compound & space group & case & method & result \\
\hline
tetragonal TaCrAl₆ & P4/mmm & - & HSE06 & magnetization M 0.26 μ_B/atom \\
monoclinic Sn₂Pb₂HgTe₅ & Cm & - & LDA & density of states within about 0.2 eV of the Fermi energy 0.166 states/eV per atom \\
tetragonal ScHf₂NbO₈ & I-4m2 & - & RS-DDH & calculated min. direct gap 4.631 eV \\
monoclinic C₂₂H₁₆N₂ & P2₁/c & P = 2 GPa & HSE06+D3 & calculated band-gap energy 2.55 eV \\
tetragonal Pb₄CdS₄Te & I4/m & - & r2SCAN & atomic volume 27.2 Å3/atom \\
Ti4ZnRh & P4/nmm & +0.75% uniaxial strain along [110] & PET-OMAD-S (machine-learned potential) & atomic volume 15.3 Å3/atom \\
tetragonal Sc₂HfTiRu₂Co₂ & P4mm & - & CHGNet 0.3.0 (machine-learned potential) & atomic volume 15.7 Å3/atom \\
C6H6IN & P21/m & - & r2SCAN+D3(BJ) & E_form -0.06 eV atom⁻¹ \\